Zr3SnO8 [P2], (111) surface / DFT (PBEsol) / surface energy per unit area 1.27 J m-2
LiZnInF$_6$(01-11) [P321, trigonal] / r2SCAN meta-GGA / surface energy per unit area 0.63 J m-2
Ag$_2$SiTe$_2$Se(101) [Cmc2$_1$, orthorhombic] / r2SCAN meta-GGA / surface energy per unit area 0.22 J m-2
HgCd$_3$S$_4$(310) [P-43m, cubic] / r²SCAN+rVV10 (remark: perhaps lowered by a distortion) / surface energy per unit area 0.59 J m-2
Zr$_6$CI$_{12}$(0001) [R-3, rhombohedral] / r2SCAN meta-GGA / surface energy per unit area 0.07 J m-2
Cu$_2$ZnGeTeS$_3$(001) [Cm, monoclinic] / r²SCAN+rVV10 (remark: may be polar) / surface energy per unit area 1.02 J m-2
TeSO$_4$(11-1) [Cc, monoclinic], alternative termination / r²SCAN+rVV10 (remark: may be polar) / surface energy per unit area 0.67 J m-2
HfNi$_4$P$_2$(221) [P4$_2$/mnm, tetragonal], spin polarisation off / r2SCAN meta-GGA / surface energy per unit area 1.88 J m-2
TiPt$_8$(211) [I4/mmm, tetragonal] / r2SCAN meta-GGA / surface energy per unit area 2.15 J m-2
C15 GdAl$_2$(311) / r2SCAN meta-GGA / surface energy per unit area 1.34 J m-2
Ta$_3$AlC(001) [Cmcm, orthorhombic] / r2SCAN meta-GGA / surface energy per unit area 2.56 J m-2
Y$_2$Si$_3$O$_3$N$_4$ melilite(102) / r2SCAN meta-GGA / surface energy per unit area 1.83 J m-2
PbS$_2$(11-21) [P-3m1, trigonal] / r²SCAN+rVV10 / surface energy per unit area 0.31 J m-2
BaSrZrNbO$_6$(311) [F-43m, cubic] / r2SCAN meta-GGA / surface energy per unit area 1.42 J m-2
Gd$_3$YO$_6$(14-50) [R-3, rhombohedral] / r2SCAN meta-GGA / surface energy per unit area 1.38 J m-2
PbZrO$_4$(101) [I4$_1$/a, tetragonal] / r²SCAN+rVV10 / surface energy per unit area 1.36 J m-2